DFT results

## Ca₇MgV₈O₁₆ in C2/m, #12
r2SCAN results
enthalpy of formation: -2.69 eV per atom